Computed values

Formula; Space group; System; Functional; Result
monoclinic Cd5Hg2Te7; #8; neutral Hg on the Te site (Hg_Te) (site 6 of 7), 42-atom supercell; r2SCAN; "average displacement of first-nearest-neighbor atoms away from the defect site 0.042 Å; displacement d_max of the most displaced host atom 0.138 Å"
orthorhombic AlCsH2 (100); #63; slab thickness = 11.9 Å; r2SCAN+SOC; CBM depth below vacuum 1.40 eV
hexagonal AlCu3Nb2; #194; Hf atom occupying a Nb lattice site (Hf_Nb), substitution level 1/12; PET-OMat-S (machine-learned potential); substitution energy E_sub -0.24 eV
trigonal ILaPt; #164; atomically thin sheet, 1 ML; r2SCAN+D3(BJ); cleaving energy 0.24 J/m²